Formula & Space group & Case & Method & Calculated minimum vertical band gap [eV] \\
\hline
AuPF6 & Fm-3m & on the lattice of AuAsF6 & HSE & 3.468 \\
C5H5FIN & P2_1/m, no. 11 & at 3 gigapascals & rVV10 & 1.738 \\
BaMg2Si2O7 & C2/c, no. 15 & +1.5% biaxial strain parallel to (001) & GGA-PBEsol & 4.644 \\
lead cadmium telluride (Pb5CdTe6) & P-3m1, no. 164 & at 2 gigapascals & HSE & 1.084 \\
orthorhombic In2W3O12 & - & - & GW (G0W0@r2SCAN) & 7.166 \\
cesium rubidium palladium hydride (CsRbPdH4) & I-4m2, no. 119 & - & GGA-PBEsol & 2.594 \\
HfTiSe4 & C2/m & - & HSE & 0.493 \\
aluminum titanium oxide (Al2Ti2O7) & C2/c, no. 15 & uniaxial strain ∥ [001]: +2.25%, transverse dimensions constant & HSE12 & 5.894 \\